DFT results

Compound; Symmetry; Functional; Volume per atom [A^3/atom]
Cd2Mg3S3Se2; Imm2; GGA-PBEsol; 24.7
SrMg2Bi2; I4/mmm; GGA-PBEsol; 30.2